Computed values

Cu2Ni3 [I4/mmm] | DFT (PBEsol) | lattice constant a: 2.468 Å | lattice constant c: 17.57 Å | density: 9.409 g/cm³ | mean distance to the nearest neighbour: 2.447 Å | shortest distance between two atoms: 2.417 Å
SiO2 [I41/amd] | DFT (PBEsol) | lattice constant a: 3.516 Å | lattice constant c: 8.496 Å
BiPb [Fm-3m] | DFT (PBEsol) | lattice constant a: 6.409 Å | density: 10.50 g/cm³ | mean distance to the nearest neighbour: 3.205 Å | shortest distance between two atoms: 3.205 Å
CoAl [P4/mmm], under -0.5% of biaxial strain in the (001) plane | DFT (PBE) | lattice constant a: 2.837 Å | lattice constant c: 2.865 Å